Calculated properties

We ran RPBE at r2SCAN's lattice on S substituting for O adjacent to B substituting for Si in alpha-quartz silicon dioxide (charge 0, C1 symmetry) and found that its average distance between the defect B atom and 3 neighboring O atoms is 1.414 Å.